We ran PBEsol on tetragonal V6MoMn [P4/mmm] and found that its calculated band gap is 0.00 eV.

When the (10-10) surface of trigonal palladium(II) hexafluoropalladate(IV) [P321] (6.3 Å thick film) is calculated with LDA, the electron affinity is 8.05 eV.

When S substituting for C in VMoC [Pca21] (1 in 8) is calculated with r2SCAN+SOC, the density of states within about 0.4 eV of the Fermi level is 0.595 states/eV per atom.

We ran PBEsol on Zn substituting for Pt in fluorite-type PtAl2 [Fm-3m] (25% Zn) and found that its density of states within about 0.4 eV of the Fermi level is 0.353 states/eV per atom.